a free-standing (101) film of 8 cation layers cut from polar orthorhombic (Pca21) ZrO2, polar axis c, with 3 × (O replaced by NH) on each face per 37 Å² cell by r2SCAN+rVV10 (remark: not checked against measurements; includes the effect of the field from its faces' net charge; it may have no barrier to the lower form; only metastable) → area-normalized excess energy ΔE/2A (average of both faces, relative to the crystal and free NH₃ and H₂O at 0 K) 3.397 J/m², excess energy over the bulk monoclinic (P21/c) polymorph and free NH₃ and H₂O molecules at 0 K 1017.6 meV per cation, E − E_min (E_min: lowest energy found for this film) 54 meV per cation
free-standing (111) slab of cubic (Fm-3m) HfO₂ with 5 cation layers, with 2 × (O replaced by NH) on each face per 44 Å² cell by r2SCAN on r2SCAN+rVV10 geometries (remark: not checked against measurements; the film left that phase as it relaxed, and what it became depends on the search) → area-normalized excess energy ΔE/2A (average of both faces, relative to the crystal and free NH₃ and H₂O at 0 K) 1.685 J/m², excess energy over the bulk monoclinic (P21/c) polymorph and free NH₃ and H₂O molecules at 0 K 695.8 meV per cation